First-principles data

We ran hybrid DFT (HSE06) on MgZn2-type ScRe₂ and found that its calculated Eg is 0.00 eV. As measured, it has a band gap of 0 eV (MgZn2 type, a metal, no gap).
We ran SCAN on substitutional Lu (Lu_Cr) (14-fold site) in Cr (chromium) (No. 223) (dopant: Lu, 12.5%) and found that its electronic DOS in a window of about ±0.4 eV centered on the Fermi energy is 1.046 states/eV per atom.
We ran LDA (VWN) on Sc3PdGa2 (P4/mmm) and found that its calculated Eg is 0.00 eV.
We ran DFT (r2SCAN) on HgGeS (No. 156) and found that its mean atomic volume is 26.4 Å3/atom.
When the (112̄0) surface of SrAuAs (No. 194) (film 4.5 angstroms in thickness) is calculated with DFT (r2SCAN), the average nearest-neighbor distance ⟨dNN⟩ is 2.689 angstrom, the vertical distance between the film's topmost and bottommost nuclei is 2.414 angstrom and the closest atom–atom distance is 2.516 angstrom.
When Zn₄NiP₇ (No. 1) (dopant pair: middle) is calculated with r²SCAN+rVV10 (remark: doubtful: the reference from which the result counts may be unsound), the pair interaction energy (negative = attractive) is -0.785 eV.
We ran OFR2 on Au₂Ag (No. 63) and found that its electronic DOS in a window of about ±0.2 eV centered on the Fermi energy is 0.287 states/eV per atom.
When LaAu₂In (No. 194) is calculated with MACE-MPA-0 (machine-learned potential) (remark: without LO-TO splitting), the highest Γ-point phonon frequency is 107 cm⁻¹.
When a neutral missing P atom (V_P) (next to 4 In) in In₅AlP₂As₄ (No. 156) (relative to the pure elements, supercell of 48 atoms) is calculated with PET-OMat-S (machine-learned potential), the defect formation enthalpy ΔHf is 2.11 eV.
We ran DFT (r2SCAN) on Si at the P position (Si_P) (site 5 of 5) in In₈P₅As₃ (No. 156) (1/15 substitution) and found that its cell length a is 4.221 angstrom, its c is 27.81 angstrom, its mean distance between the dopant and its 4 nearest neighbours is 2.563 angstrom and its relative change in volume per atom is 0.307 %.
We ran HISS on the (010) surface of Na3ErCl6 (P21/c) (3.6 Å film) and found that its largest local spin magnetic moment μ_spin is 2.972 μB.
We ran DFT (r2SCAN) on W₂Co₄NiPt (No. 65) and found that its theoretical density is 14.74 g/cm³, its average nearest-neighbor distance ⟨dNN⟩ is 2.497 angstrom, its mean separation ⟨d⟩ between platinum and its 12 closest neighbors is 2.615 angstrom and its mean separation ⟨d⟩ between nickel and its 12 closest neighbors is 2.538 angstrom.